When GeHgNa₂O₄ (space group Pmn2₁, #31) is calculated with r2SCAN + SOC, the valence-band spin splitting Δv is 67 meV, the coefficient α of the SOC-induced valence-band spin splitting is 0.35 eV Å and the conduction-band spin splitting Δc is 0.00 meV.
When MnH2CPO6 (space group C2/m) is calculated with r2SCAN+U, the average manganese spin moment with its induced spin polarisation included is 5 μ_B.
We ran r2SCAN+U+rVV10 on Al₂Br₈Ti (space group Pnnm, #58) and found that its average titanium spin moment with its induced spin polarisation included is 2 μ_B.
We ran DFT (r2SCAN) on UNiAl (space group P-62m) and found that its 6d-projected local density of states at the Fermi level per eV per uranium atom is 0.28, its 5f-projected local density of states at the Fermi level per eV per uranium atom is 0.89, its 3d-projected local density of states at the Fermi level per eV per nickel atom is 0.16 and its 3p-projected local density of states at the Fermi level per eV per aluminum atom is 0.14.
When La3NiSn7 (space group Amm2) is calculated with DFT (r2SCAN), the Vzz(Ni) is -0.75 ×10²¹ V/m², the quadrupole asymmetry parameter for nickel is 0.89, the magnitude of e²qQ/h at the Ni site is 2.94 MHz and the maximum nickel nuclear quadrupole resonance (NQR) frequency is 1.65 MHz.
We ran hybrid DFT (HSE06) on C₂₀H₂₀N₄O₆S₂ (space group P1̄, #2) and found that its computed smallest direct gap is 3.88 eV and its computed band gap including spin-orbit coupling is 3.84 eV.
When Ca₂CeP₄Pa (space group P2/m, #10) is calculated with DFT (r2SCAN), the ρλ product along the least favorable axis is 176 ×10⁻¹⁶ Ω m² and the spin polarization of the current is 9 %.
We ran hybrid DFT (HSE06) on CuFO₃Ru (space group P1̄, #2) and found that its computed smallest direct gap is 2.28 eV.
When CeCrO₈P₂ (space group P3̄, #147) is calculated with r2SCAN+U, the shear modulus μ is 59.3 GPa, the Young modulus is 139 GPa, the Poisson ratio is 0.17, the mass per unit volume is 4.47 g/cm3, the K is 63.1 GPa and the AU is 1.2.
When CoIO₆Ra (space group P312, #149) is calculated with DFT (r2SCAN), the electron effective mass for density of states calculations is 3.7 m_e, the conduction band effective density of states Nc at 300 K is 1.8e+20 cm⁻³, the energy difference between the first and second conduction bands is 0.48 eV, the effective mass (holes) is 14 m_e, the hole density-of-states effective mass is 17 m_e and the effective density of states in the valence band at 300 K is 1.8e+21 cm⁻³.
When Ba₂In₅Zn₃ (space group P4̄m2, #115) is calculated with DFT (r2SCAN), the 5d-projected local density of states at the Fermi level per eV per barium atom is 0.57, the 3d-projected local density of states at the Fermi level per eV per zinc atom is 0.008, the 5s-projected local density of states at the Fermi level per eV per indium atom is 0.048 and the 5p-projected local density of states at the Fermi level per eV per indium atom is 0.32.
When Pd₂SbSnSr (space group P4/nmm, #129) is calculated with DFT (r2SCAN), the ρλ product along the least favorable axis is 17.7 ×10⁻¹⁶ Ω m².
We ran DFT (r2SCAN) on Fe₃P₂Pd (space group Pmc2₁, #26) and found that its formation enthalpy is -0.3 eV/atom.
We ran DFT (r2SCAN) on CuGa₂LaPt (space group P4/nmm, #129) and found that its reflectance at 450 nm is 51 %, its reflectance at 550 nm is 54 %, its reflectance at 633 nm is 57 % and its reflectance at 650 nm is 59 %.
When C₁₀H₈Cl₃N₃OS (space group P1̄, #2) is calculated with r2SCAN+rVV10, the volume per atom is 11 Å^3/atom.
When Pb₂PtRb (space group Cmcm, #63) is calculated with DFT (r2SCAN), the 5d-projected local density of states at the Fermi level per eV per platinum atom is 0.31, the 6s-projected local density of states at the Fermi level per eV per lead atom is 0.042 and the 6p-projected local density of states at the Fermi level per eV per lead atom is 0.53.